crystal  space group  functional  result
BaAgBi<sub>3</sub>  Pmn2<sub>1</sub>, #31  r2SCAN+rVV10  average QTAIM atomic volume of Ba 28.8 Å3; average QTAIM atomic volume of Ag 25.2 Å3; average QTAIM atomic volume of Bi 36.4 Å3
Nb<sub>3</sub>W<sub>2</sub>Mo  Cmmm, #65  r2SCAN  orbital-resolved DOS at E<sub>F</sub> for Nb 4d (eV⁻¹ per Nb atom) 0.38; orbital-resolved DOS at E<sub>F</sub> for W 5d (eV⁻¹ per W atom) 0.50; orbital-resolved DOS at E<sub>F</sub> for Mo 4d (eV⁻¹ per Mo atom) 0.48
Nb<sub>4</sub>AuC<sub>2</sub>  Cmcm, #63  r2SCAN  orbital-resolved DOS at E<sub>F</sub> for Nb 4d (eV⁻¹ per Nb atom) 0.58; orbital-resolved DOS at E<sub>F</sub> for Au 5d (eV⁻¹ per Au atom) 0.16; orbital-resolved DOS at E<sub>F</sub> for C 2p (eV⁻¹ per C atom) 0.066
Au<sub>10</sub>In<sub>3</sub>  P6<sub>3</sub>/m, #176  r2SCAN  DOS at the Fermi level 0.29 per eV per atom